DFT results

r2SCAN+rVV10 gives the band of the antisymmetric Hf-O stretch of O bonded to three Hf (the 3rd highest in wavenumber of 3 such; one mode per cell) at the reacting site after the step O-H* + O-HfCl3* → (O)2HfCl2* + HCl (earlier: HfCl4 binds at O-H and loses Cl as HCl; one surface proton had also moved) on hydroxylated m-HfO2(001) (7.6 μ-OH per nm²) (1.1 nm² cell) (remark: the product may have lower forms) a mean length of the stretching bonds of 1.997 Å and a Cartesian force constant between the bond's two atoms (along the bond) of 13.5 eV/Å².
ωB97M-V//ωB97X-D3(BJ) predicts that the gas-phase dissociation V(NHMe)4⁻ → V(NHMe)3 + NHMe⁻ (remark: not checked against measurements) has a dissociation energy at 0 K of 3.27 eV.
DFT-PBEsol predicts that a single Mg adatom at a B-type step on Mg(0001) has an energy at the step's foot relative to the terrace of -0.685 eV.
DFT (LDA) predicts that Ca-doped rock-salt BaO (4 Ca replacing Ba in 16 formula units) (one quasi-random cell, stress-free, space group P1, pseudocubic axes a ≤ b ≤ c) (remark: not checked against measurements; the cell is polar, so this may be a frozen ferroelectric's response; includes local shifts around the defects) has an ionic polarization from formal charges of 17.4 μC/cm².
rev-vdW-DF2//r2SCAN+rVV10 gives a neutral N atom on Si's site in clean Si(001)-2×1, with its top layer of As (2.36 nm² cell) (remark: r2SCAN+rVV10 missed its lab check; includes a rearrangement of the surface; the dopant has lost some of that site's bonds) a segregation energy from the ninth atomic layer to the third atomic layer (between the dimer rows) (negative if favourable) of 0.25 eV.
ωB97M-V/SMD//B3LYP-D4 predicts that HF2⁻ attack on a GaCl2(H2O)-NHGa(OH)2(H2O) cluster representing GaN with Ga–N bond rupture in aqueous medium (3 further explicit waters, etchant at 1 mol/L, an alternative to the lowest path found, a path on which the metal first binds the new group) (remark: this method missed its lab check; the metal has fewer neighbors than in many solids, so may react far more easily than its film; the metal may hold too few waters; ωB97M-V's barriers on metals are below measured ones; forms with a further bridge, which can be much lower, were left out) has a Gibbs energy barrier at 25 °C (largest rise from the reactants or any minimum reached first) of 59.4 kJ/mol.
DFT-r2SCAN gives Hf hopping between interstitial positions in α-beryllium oxide (path: the lowest for long-range travel within one plane, charge +2) (remark: not checked against measurements) a migration barrier of 2.24 eV.
LAK on r2SCAN geometries predicts that a Ga atom (bonded to 4 O; 3.42 Å from the defect) at an O vacancy with one H 2.5 Å away (charge -1; as H on metal; the missing O was bonded to 1 In and 2 Zn; the metals nearest to the vacant site are Zn at 1.2 Å, In at 1.9 Å, Zn at 2.8 Å, Ga at 3.1 Å and Ga at 3.4 Å) in low-density amorphous structure of InGaZnO4 at 5.24 grams per cubic centimetre (remark: such values missed their lab check; a learned potential made the glass; metals trap two of the electrons, and in HSE06 such forms are almost never as stable as charge +1) has a quadrupole coupling C_Q of ⁷¹Ga of -12.7 MHz.
r2SCAN+rVV10 gives a free-standing (211) film of 5 cation layers cut from antipolar orthorhombic (Pbca) Hf0.5Zr0.5O2 (indexed on a 10.0 × 5.2 × 5.1 Å cell, Hf and Zr in alternate planes, with 8 H2O taken up on each face per 90 Å² cell) (remark: not checked against measurements; some molecules are loosely bound and turn easily; sensitive to the arrangement of H) a mean bond length of OH bound to 3 cations (at the face with the lower vacuum level) of 2.29 Å and a mean Bader charge of OH bound to 3 cations (at the face with the lower vacuum level) of -0.70 e.
r2SCAN+rVV10 gives one Re atom on a free-standing 1H-MoSe2 sheet missing one complete MoSe_6 trigonal prism (remark: this method missed its lab check; includes a lasting relaxation of the sheet; the empty opening is metastable; a lower state that displaces an atom of the sheet isn't counted) a binding energy (at its deepest site, against the free atom, positive if bound) of 7.46 eV, an energy relative to bulk Re (at its deepest site) of 0.49 eV and an energy relative to an adatom on the pristine sheet (at its deepest site) of -6.15 eV.
r2SCAN+rVV10 gives one Ar atom in amorphous La2Si2O7 (remark: not checked against measurements; a learned potential made the glass; in some cells one of the path's saddles is unconfirmed, so the barrier may be too low, or what the saddle joins is unconfirmed, or the top is approximate, as no saddle converged) a barrier to permeation (highest point of the easiest path through the glass, relative to the free gas, median over 5 cells) of 2.73 eV, a barrier to permeation with zero-point energy (highest point of the easiest path through the glass, relative to the free gas, median over 5 cells) of 2.75 eV, a barrier to diffusion (highest point of the easiest path through the glass, relative to the lowest site, median over 5 cells) of 2.45 eV and a barrier to diffusion with zero-point energy (highest point of the easiest path through the glass, relative to the lowest site, median over 5 cells) of 2.46 eV.
transition-state theory on r2SCAN+rVV10 predicts that the reaction Si-O + HCl → Si-Cl + H-O of one molecule with one Si-O bond in glassy Hf2Si2O5N2 (at one 1.67 Å bond picked as typical, with the attacked Si bonded to 2 O and 2 N, and the leaving O to 2 Si at an angle of 129° to the bond) (remark: not checked against measurements; a learned potential made the glass; other bonds change too; the search is unsure in glasses with a metal; the highest of 2 saddles; rough, as the saddle's unstable mode wasn't resolved; no tunnelling or back reaction) has a log10 of the rate constant in s⁻¹ (once the molecule is beside the bond, 400 °C) of 11.0, a log10 of the rate per bond in s⁻¹ (in equilibrium with the gas at 1 bar, 400 °C) of -8.3, a log10 of the rate constant in s⁻¹ (once the molecule is beside the bond, 900 °C) of 11.7 and a log10 of the rate per bond in s⁻¹ (in equilibrium with the gas at 1 bar, 900 °C) of -2.6.